compound, space group, case, method, result
hexagonal NbMo2AlC2, No. 194, -, PBEsol, room-temperature resistivity 36 uOhm cm
hexagonal ScRuP, No. 189, -, PBEsol, volume per atom 15 Å^3/atom
tetragonal MnFeZn4, No. 123, uniaxial strain ε = +1.6% along [100], TM, magnetization M 0.9 μB per atom
LaPdAs, I41md, -, HSE06, density of states N(E) averaged over approximately EF ± 0.2 eV 0.262 states/eV per atom; isotropic shear modulus μ (Hill approximation) 37.67 GPa; Young's modulus (Voigt–Reuss–Hill average) 100.5 GPa; stiffness matrix element C11 161.6 GPa; stiffness matrix element C12 61.34 GPa; stiffness matrix element C13 69.06 GPa